Computed values

| compound | space group | case | theory | remark | result |
|---|---|---|---|---|---|
| non-crystalline TiO2 with 4.1 surface OH groups per square nanometer | - | MoO2Cl2 adsorbed, surface cell area 1.46 nm², p = 10 Pa | transition-state theory on r2SCAN+rVV10 | not checked against measurements; one patch of a glass that a learned potential made | log10 of the equilibrium fractional coverage by the intact molecule at 250 °C, ignoring reactions -2.1 |
| hexafluorobutadiene adsorbed on fluorinated β-Ga2O3(010), with 2.9 terminal F and 8.7 bridging F per nm² | - | undissociated, 0.73 molecules/nm² | RPBE-D3//r2SCAN+rVV10 | not checked against measurements; the surface is metastable, as it has a lower form | adsorption energy, negative when adsorption is favourable -0.33 eV |
| Rh on W's site in amorphous Ta40W35Si25 | - | mean over sites | PBEsol on r2SCAN geometries | not checked against measurements; a learned potential made the glass; only 2 sites gave a value | site-substitution energy against elemental bulk Rh and W -1.12 eV |
| second transition state in the aqueous cleavage of the Si-C bond of SiF-CH2 at a corner of the cage Si4(CH2)6, whose other corners bear H (a cluster model of SiC) by HF2⁻ | - | 3 further explicit waters, etchant at 1 mol/L, associative path; at this point: Si-C breaks and H transfer | B3LYP-D4/C-PCM | - | interatomic distance r(Si-C) for the bond to the departing group 2.441 angstrom; unsigned wavenumber of the imaginary mode 623 1/cm |
| CH4 on H-terminated diamond(100)-(2×1), one H per dimer atom | - | undissociated, 0.99 molecules/nm² | r2SCAN+rVV10 | not checked against measurements | adsorption energy, negative when adsorption is favourable -0.11 eV |
| β-Si3N4(0001) terminated with 6.0 NH2 and 6.0 NH groups per nm² | - | reaction N-H* + SiMe3Cl → N-SiMe2Cl* + CH4 (first ligand exchange), A = 1.50 nm² per surface cell | ωB97M-V//r2SCAN+rVV10 | r2SCAN+rVV10 missed its lab check on barriers; a higher saddle may lie on the way | activation energy from the adsorbed state 2.37 eV; ΔE‡ measured from the infinitely separated reactants 1.90 eV; Ea,rev (from adsorbed products) 3.16 eV; overall energy barrier including desorption (largest rise from any state to a later one) 2.37 eV |
| the gas-phase dissociative electron attachment e⁻ + MoMeF4 → MoMeF3 + F⁻ | - | - | CCSD(T)//ωB97X-D3(BJ) | not checked against measurements | thermochemical threshold Eth(0 K) 0.76 eV |
| the aqueous oxidation of the Ga-Sb bond of GaCl2(H2O)-SbH2 (a cluster model of GaSb) by H2O2 | - | 3 further explicit waters, etchant at 1 mol/L, multistep oxidation | PBE0-D3(BJ)/SMD//B3LYP-D4 | this method missed its lab check; the change with temperature is unreliable; B3LYP-D4 and ωB97M-V disagree, so the saddle may be misplaced; the metal has fewer neighbors than in many solids, so may react far more easily than its film; the metal may hold too few waters; ωB97M-V's barriers on metals are below measured ones | log10 of the per-bond transition state theory rate in s⁻¹ at 80 °C in 1 M etchant -0.7 |
| P21/c Hf0.5Zr0.5O2 with 6.25% of the cations replaced by Ce | - | Hf15Zr15Ce2O64 SQS supercell, one configuration, matched to the polar phase's (001) plane at 0% biaxial strain, own lowest-energy orientation | LDA | not checked against measurements | mean static k value at fixed strain 19.3; out-of-plane static dielectric constant (constant strain, long axis parallel to the film normal, twofold axis perpendicular to it) 16.2; ε∞ (mean) 5.31; smallest eigenvalue of the static εr tensor at zero strain change 15.9; intermediate principal value of the clamped static dielectric tensor 20.3; largest principal static dielectric constant at fixed strain 21.6 |
| boron nitride | F-43m | point defect As_i | r²SCAN | the guest may have taken a host atom's site | shortest As–N bond length, q = +3 1.77 angstrom; shortest As–N bond length, q = +1 1.78 angstrom; shortest As–B bond length, q = 0 1.83 angstrom; shortest As–B bond length, q = -1 1.83 angstrom |
| the second transition state in the aqueous cleavage of the Si-H bond of Si(NH2)3-H (a cluster model of hydrogen-rich nitride or polysilazane) by water | - | 3 further explicit waters, in pure water, associative path; at this point: Si-O forms and 2 H transfers | B3LYP-D4/C-PCM | - | interatomic distance r(Si-H) for the bond to the departing group 1.494 angstrom; unsigned wavenumber of the imaginary mode 115 1/cm; Si···O distance for the bond being formed 2.329 angstrom; attack angle relative to the bond to the leaving group 76 ° |
| indium phosphide | - | point defect Si_P, charge state -1 | PBEsol | - | Si-In bond length (4 nearest In atoms) 2.54 angstrom; Si–In bond-stretching force constant (4 nearest In neighbours) 7.2 eV/Å² |
| IGZO | P2/m | point defect N_i, Ga/Zn row ordering, q = +1, S = 1, near-Cs symmetry | PBEsol on HSE06 geometries | such values missed their lab check; this charge is never the stable one; not corrected for spin contamination; values under 150 MHz may be the supercell's | axial ZFS DSS from the spin-spin interaction alone 26892 MHz; absolute value of the rhombic ZFS parameter E (spin-spin part) 88 MHz |
| monoclinic hafnium oxide | - | point defect Ir_Hf, net magnetization 0 μB (q = -5), 1 μB (q = -6), metastable geometry for q = -5 | HISS | the same atoms are lower as another defect; an unsure charge correction; from an extrapolated curve; such barriers missed their lab check, and real ones can be far lower | Marcus barrier for conduction-band electron capture by the -5 charge state 0.27 eV |
| HZO | P21 | point defect P_i, ordered phase of the alloy | G₀W₀@r2SCAN + r2SCAN relaxation energies | a lower state may be missing; the guest may have taken a host atom's site; the host's gap may be too narrow; not converged with the cell's size; not checked against measurements | (-/3-) CTL above the VBM 4.10 eV |
| decomposition SiI3CH2CHCH2* → SiI2CH2CHCH2* + I* over Ni-terminated δ-Ni2Si(100), indexed with b < a < c | - | - | harmonic transition-state theory on RPBE//rev-vdW-DF2 | - | log10 kf(200 °C) in s⁻¹ 7.3; log10 kf(300 °C) in s⁻¹ 8.3; log10 kf(400 °C) in s⁻¹ 8.9; 300 °C reverse rate constant per site at unit coverages, log10(k/s⁻¹) -9.2; log10 of the fraction of gas-phase collisions with the surface that lead to reaction at 300 °C -5.4 |
| Ge-doped rutile TiO2 (1 Ge replacing Ti in 8 formula units) | - | pseudomorphic (110) layer on RuO2, SG Cm, ideal rutile axes a ≤ b, monodomain, 0 K, const. strain | PBEsol | the same calculation in r2SCAN+rVV10 missed its lab check; for one orientation of the dopants; seems to include a switch that may be irreversible; the cell is polar, so this may be a frozen ferroelectric's response; undoped rutile TiO2 comes out much too soft | cross-plane relative permittivity εr from the D–E chord between ±1 MV/cm 144; induced OOP polarization at 1 MV/cm (dielectrically stiffer sense) 9.08 μC/cm²; stored energy density at an out-of-plane field of 1 MV/cm in the stiffer direction 4.04 J/cm³ |
| *HCN → *CH + *N on TaSi2(10-12) (Si-terminated) | - | - | harmonic transition-state theory on r2SCAN+rVV10//rev-vdW-DF2 | the same calculation in rev-vdW-DF2 missed its lab check on barriers | log10 kf(200 °C) in s⁻¹ 3.8; log10 kf(300 °C) in s⁻¹ 5.5; log10 kf(400 °C) in s⁻¹ 6.7; log10 of the fraction of gas-phase collisions with the surface that lead to reaction at 300 °C 0.0 |
| alpha-alumina | R-3c | point defect Fe_Al, spin state with total moment 5 μB for defect charge 0 and 4 μB for defect charge -1 | HISS | such barriers missed their lab check, and real ones can be far lower | classical hole-capture energy barrier from the crossing of the configuration-coordinate curves, initial charge -1 2.46 eV; Marcus barrier for hole capture in charge state -1 2.29 eV |
| gas-phase reaction PdCp2 + H2O → PdCp(OH) + CpH | - | - | transition-state theory on r2SCAN-D4//PBE0-D3(BJ) | not checked against measurements; the saddle lies below the separated products; a ground state's spin is unsure; the barrier from the reactants' complex may be much higher | log10 of the rate per molecule in s⁻¹ at a co-reactant partial pressure of 100 Pa and 200 °C -7.2; log10 of the rate per molecule in s⁻¹ at a co-reactant partial pressure of 100 Pa and 300 °C -5.4; log10 of the rate per molecule in s⁻¹ at a co-reactant partial pressure of 100 Pa and 400 °C -4.2 |
| aqueous-phase scission of the silicon–oxygen bond in Si(OSiH3)F2-OSiH3 (a molecular model for SiO2) by H3PO4 | - | with 3 extra explicit water molecules and 1 M etchant, via an associative route | r2SCAN-D4/SMD//B3LYP-D4 | this method missed its lab check; the change with temperature is unreliable | log10 of the per-bond transition state theory rate in s⁻¹ at 80 °C in 1 M etchant 3.0; log10 of the per-bond transition state theory rate in s⁻¹ at 160 °C in 1 M etchant 2.8 |
| amorphous oxide of Ga and Zn in the atomic ratio 1:5 | - | O atom (bonded to 1 Ga and 3 Zn; 2.51 Å from the defect) at interstitial H (charge +1; as a hydroxyl; nearest metals Zn at 2.3 Å, Zn at 2.4 Å, Zn at 2.5 Å, Zn at 2.7 Å and Zn at 2.7 Å) | LAK on r2SCAN geometries | such values missed their lab check; a learned potential made the glass; includes a lasting rearrangement of the glass | ¹⁷O quadrupole coupling constant (C_Q) -2.38 MHz |
| HCl adsorbed on the clean Nb(110) surface | - | undissociated, 0.81 molecules/nm² | vdW-DF2 | the same calculation in r2SCAN+rVV10 missed its lab check; at best metastable, as a reacted form is lower in r2SCAN+rVV10 | adsorption energy, negative when adsorption is favourable -0.17 eV |
| H-terminated Ge(110) (one H per surface Ge atom) | - | etch step (*Ge)(*GeH)2GeH + HBr(g) → (*Ge)(*GeH)GeHBr + *GeH2 (HBr breaking the Ge-Ge chain bond), simulation cell of 1.36 nm² | rev-vdW-DF2//r2SCAN+rVV10 | r2SCAN+rVV10 missed its lab check on barriers | activation energy from the adsorbed state 1.56 eV; transition-state energy minus the sum of the isolated reactant energies 1.39 eV; ΔE‡_rev 1.12 eV; overall Ea (max. rise from any state to a later state) 1.56 eV |
| bare molybdenum(110) | - | reaction Hhfac → hfac* + H* (by O-H scission; Hhfac = hexafluoroacetylacetone (enol)), A = 1.12 nm² per cell | r2SCAN+rVV10 | this method missed its lab check on barriers; a lower path may exist | activation barrier from the adsorbed state 0.96 eV; transition-state level, with the zero of energy at the separated reactants -2.69 eV |
| layered hexagonal (held flat) Al0.67Sc0.33N with Si on 12.5% of the cation sites and compensating vacancies on 4.17% of the cation sites | - | stress-free, one quasi-random Al24Sc16Si6N48 cell | r²SCAN | not checked against measurements | total energy relative to the wurtzite structure 136.0 meV per formula unit |
| zinc oxide | - | point defect Ag_i | HSE06 + a hydrogenic model with r2SCAN's band mass | a lower state may be missing; less sure for a partly filled d or f shell; the host's gap may be too narrow; this method missed its lab check | (+/0) CTL above the VBM 2.51 eV; (+/0) CTL below the CBM 0.03 eV |
| gallium phosphide | F-43m | substitutional Sn solute on the P site at a coherent (111) twin boundary, rotational twin, charge state -1 | r2SCAN (VASP) | not checked against measurements; uncertain by about 0.005 eV from the potential step across the fault | dopant segregation energy at the site closest to the fault plane, taken from the side of the polar fault with the lower dopant energy, negative values meaning segregation is favored -0.030 eV |
| dissociative ionization of gas-phase AsH2I by electron impact to give AsH2⁺ + I + 2e⁻ | - | - | r2SCAN-D4//ωB97X-D3(BJ) | not checked against measurements | thermochemical threshold Eth(0 K) 11.71 eV |
| zinc-blende AlAs | F-43m | interstitial H next to interstitial H, in its lowest form at each charge | HSE06 | not checked against measurements | ΔEf (q = 0) at a hydrostatic volume change ΔV/V0 = -1.5% 34 meV; ΔEf (q = 0) at a hydrostatic volume change ΔV/V0 = +1.5% -33 meV; formation energy shift for q = 0 under -2% in-plane biaxial strain on (001), energetically preferred orientation 44 meV; formation energy shift for q = 0 under +2% in-plane biaxial strain on (001), energetically preferred orientation -59 meV; ΔE_form (-1% strain, uniaxial stress ∥ [110], q = 0, most stable orientation) 9 meV; ΔE_form (+1% strain, uniaxial stress ∥ [110], q = 0, most stable orientation) -17 meV |
| polar orthorhombic (Pca21) ZrO2 with La on 3.12% of the cation sites, Gd on 3.12% of the cation sites and compensating vacancies on 1.56% of the O sites | - | stress-free, one quasi-random Zr30LaGdO63 cell | r2SCAN+rVV10 | not checked against measurements | ε∞ (mean) 5.01 |
| aqueous conversion of [NbO(O2)(OH)3(H2O)]²⁻ (pentagonal bipyramidal, singlet, ligand bound by 2 O) to [Nb(O2)(OH)5]²⁻ (pentagonal bipyramidal, singlet, ligand bound by 2 O) | - | balanced by liquid water; ligand, in any protonation state: peroxide | ωB97M-V/SMD//B3LYP-D4 with 12 explicit outer waters and a learned potential's vibrations | not checked against measurements; unsure by about 10 kJ/mol | ΔG° at 25 °C 10.0 kJ mol⁻¹ |